compound	symmetry	system	functional	electron band mass [mₑ]
rhombohedral COSe	R3m	(10-10) in-plane biaxial strain of +3%	rVV10	1.33